Within r2SCAN with HSE06 band edges, Si(111) covered by ScGe is found to have a Schottky barrier to the conduction band of 0.249 eV and a Schottky barrier to the valence band of 0.870 eV.
Si(111) covered by Er was studied in r2SCAN with HSE06 band edges (remark: this method failed a lab check: a barrier's change between two contacts on one III–V crystal; this method failed a lab check: a barrier's change between two nitrides or other such compounds on Si or Ge; 4f levels left out), where its Schottky barrier to the conduction band equals 0.0963 eV and its Schottky barrier to the valence band equals 1.02 eV. Measurements on Er on Si find a Schottky barrier for electrons of 0.39 eV (n-type Si, contact is silicide formed by reaction of the metal) and a Schottky barrier for holes of 0.68 eV (p-type Si, polycrystalline metal; C-V value slightly higher, I-V).
Within r2SCAN+rVV10 with HSE06 band edges, a film of α-Al(100) on tetragonal BiOCl(001) (remark: this method failed a lab check: a barrier's change between two metals on one substrate) is found to have a Schottky barrier to the conduction band of -0.239 eV and a Schottky barrier to the valence band of 3.60 eV.
Within r2SCAN+rVV10 with HSE06 band edges, a Rh(111) contact to 1L WS2 (remark: this method failed a lab check: a barrier's change between two contacts, against spectra) is found to have a Schottky barrier to the conduction band of 0.949 eV and a Schottky barrier to the valence band of 1.12 eV.
Pm-3m ScPt3(110) on Fm-3m CaF2(110) was studied in r2SCAN+rVV10 with HSE06 band edges (remark: this method failed a lab check: a barrier's change between two metals on one substrate), where its Schottky barrier to the conduction band equals 2.72 eV and its Schottky barrier to the valence band equals 6.77 eV.
R-3m Sb(0001) on Pnma Sb2S3(100) was studied in r2SCAN+rVV10 with HSE06 band edges (remark: this method failed a lab check: a barrier's change between two metals on one substrate), where its Schottky barrier to the conduction band equals 0.563 eV and its Schottky barrier to the valence band equals 1.22 eV.
Within r2SCAN+rVV10 with HSE06 band edges, a film of orthorhombic CuTe(001) on chalcopyrite CuInTe2(001) (remark: this method failed a lab check: a barrier's change between two metals on one substrate) is found to have a Schottky barrier to the conduction band of 0.0490 eV and a Schottky barrier to the valence band of 0.782 eV.
TiAl(101) on KBr(001) (rock salt structure) was studied in r2SCAN+rVV10 with HSE06 band edges, where its Schottky barrier to the conduction band equals 1.46 eV.
BAs(001) covered by Ca was studied in r2SCAN with HSE06 band edges (remark: this method failed a lab check: a barrier's change between two contacts on one III–V crystal; this method failed a lab check: a barrier's change between two nitrides or other such compounds on Si or Ge), where its Schottky barrier to the conduction band equals 1.17 eV and its Schottky barrier to the valence band equals 0.587 eV.
Within r2SCAN+rVV10 with HSE06 band edges, a film of hexagonal Cr2AlC(0001) on cubic LaN(100) (remark: this method failed a lab check: a barrier's change between two metals on one substrate) is found to have a Schottky barrier to the conduction band of -0.590 eV and a Schottky barrier to the valence band of 1.23 eV.
Within r2SCAN+rVV10 with HSE06 band edges, Mo(110) bonded to KBr(001) is found to have a Schottky barrier to the conduction band of 1.39 eV.
the LaNbO4–4H-SiC interface was studied in r2SCAN with hybrid band edges (remark: a learned potential made the glass; this method failed a lab check: barrier for electrons), where its conduction band offset (LaNbO4 relative to 4H-SiC) equals -0.123 eV.